At the PBEsol level, Co1 Cr10 Fe1 (I4/mmm) shows a formation energy of 0.1 eV per atom. At the SevenNet-0 (machine-learned potential) level, B1 Ca1 Cu1 Pt3 (P6/mmm) shows a formation energy of -0.6 eV per atom. According to PBEsol, Ba1 Pb1 Se3 (I4/mcm) has a formation energy of -0.9 eV per atom. According to PET-OMat-S (machine-learned potential), Mg5 Mn1 S6 (C2/m) has a formation energy of -1.3 eV per atom. At the SevenNet-0 (machine-learned potential) level, Ge1 La6 Sb2 (Amm2) (remark: doubtful) shows a formation energy of -0.8 eV per atom. At the PBEsol level, TaCo3 (I4/mmm) shows a formation energy of -0.2 eV per atom. At the PBEsol level, Ba1 Co1 O6 Sr1 V1 (F-43m) shows a formation energy of -2.4 eV per atom. According to PBEsol, C3 Lu2 N6 (C2/m) has a formation energy of -0.8 eV per atom.